Calculated properties

| compound | symmetry | functional | formation energy from the elements [eV per atom] |
|---|---|---|---|
| triclinic C10H6Te2 | P-1 | r2SCAN+rVV10 | 0.19 |
| orthorhombic Cu3GeF8 | C222 | DFT (r2SCAN) | -1.89 |
| orthorhombic FeAsP | Pmn2_1 | DFT (r2SCAN) | -0.27 |
| rhombohedral NbTi4S8 | R-3m | DFT (r2SCAN) | -1.50 |
| orthorhombic IrNiCoTi | Pmmm | DFT (r2SCAN) | -0.51 |
| Ti3RuIr2 | P4/mmm | DFT (r2SCAN) | -0.87 |
| monoclinic Hf2Se3 | C2/c | DFT (r2SCAN) | -1.38 |
| rhombohedral GaIn8Mg6 | R-3 | DFT (r2SCAN) | -0.06 |
| monoclinic PbNa3F7 | Cm | DFT (r2SCAN) | -2.64 |
| hexagonal SnTi4C2S | P-6m2 | DFT (r2SCAN) | -1.11 |
| tetragonal Cu3Rb4Br10 | I4/mmm | r2SCAN+rVV10 | -1.17 |
| orthorhombic ZnCuLa | Pmma | DFT (r2SCAN) | -0.28 |
| orthorhombic UPb2SrO8 | Cmmm | DFT (r2SCAN) | -2.10 |
| monoclinic Ir2Mg3Ca2 | C2/m | DFT (r2SCAN) | -0.37 |
| orthorhombic CrOF | Pmmn | r2SCAN+U+rVV10 | -2.64 |
| trigonal NiNaRb2Cl6 | P-3m1 | r2SCAN+U+rVV10 | -1.60 |
| MoZnAl2 | I-4m2 | DFT (r2SCAN) | -0.30 |
| monoclinic Mn3Te2Se2 | C2/m | DFT (r2SCAN) | -0.64 |
| tetragonal InZn4Ni5 | P4/mmm | DFT (r2SCAN) | -0.21 |
| rhombohedral CoFe4Ge2 | R-3m | DFT (r2SCAN) | -0.01 |
| RbBe2VF8 | R-3 | r2SCAN+U | -3.36 |
| tetragonal AlAg12Mg3 | P4/mmm | DFT (r2SCAN) | -0.10 |
| cubic Al2Ho | Fd-3m | DFT (r2SCAN) | -0.59 |
| monoclinic Y5CaN6 | C2/m | DFT (r2SCAN) | -1.72 |
| tetragonal Pt2Pd6Fe | P4_2/mnm | DFT (r2SCAN) | -0.14 |
| tetragonal In3Sr2Ba | P4/mmm | DFT (r2SCAN) | -0.53 |
| CeMgPd5P2 | P4/mmm | DFT (r2SCAN) | -0.89 |
| tetragonal Sn4Pd3MgBa2 | P-4m2 | DFT (r2SCAN) | -0.68 |
| tetragonal AgPdMg2 | P4/mmm | DFT (r2SCAN) | -0.47 |
| monoclinic In3Sc2YTe6 | C2/m | r2SCAN+rVV10 | -1.04 |
| hexagonal Bi2RhSc6 | P-62m | DFT (r2SCAN) | -0.68 |
| tetragonal NiMg14CuO16 | P4/mmm | r2SCAN+U | -2.78 |